Computed values

Task: estimate the r2SCAN result for Ga3As2Sb [P3m1].
Answer: average nearest-neighbor distance 2.484 Å, a 4.121 Å, unit cell dimension c 10.11 Å and mean bond length between the Ga site and its 4 nearest neighbours 2.526 Å

Task: estimate the PET-OMat-S (machine-learned potential) result for Ni4GeSi3 [R3].
Answer: mean atomic volume 11.9 Å^3/atom

Q: What does SCAN give for GaBP2 [P3m1] (uniaxially strained by +2% along [0001], zero transverse strain)?
A: The calculated band-gap energy is 0.51 eV.

Q: What does r2SCAN give for perovskite BaZrS3 ((100)-plane biaxial strain: +2%) (remark: without LO-TO splitting)?
A: The maximum zone-center phonon frequency (no LO-TO splitting) is 364 1/cm.